{"compound": "(Nd, Al) co-substituted perovskite BaTiO3 (1 Nd on Ba sites and 1 Al on Ti sites per 8 formula units)", "system": "one quasi-random cell, stress-free, space group R3m", "method": "r²SCAN+rVV10", "remark": "not checked against measurements", "ECoN(Nd)": 10.3, "maximum deviation of neodymium from its ideal crystallographic position [Å]": 0.29, "avg. bond distance for Ti [Å]": 1.963, "smallest nearest-neighbor distance around Ti [Å]": 1.868, "ECoN(Ti)": 5.6, "maximum deviation of titanium from its ideal crystallographic position [Å]": 0.17}
{"compound": "(Nd, Al) co-substituted perovskite CaTiO3 (4 Nd on Ca sites and 4 Al on Ti sites per 8 formula units)", "system": "one quasi-random cell, stress-free, space group P1", "method": "r²SCAN+rVV10", "remark": "not checked against measurements", "ECoN(Nd)": 9.2, "maximum deviation of neodymium from its ideal crystallographic position [Å]": 0.17, "avg. bond distance for Ti [Å]": 1.939, "smallest nearest-neighbor distance around Ti [Å]": 1.880, "ECoN(Ti)": 5.9, "maximum deviation of titanium from its ideal crystallographic position [Å]": 0.07}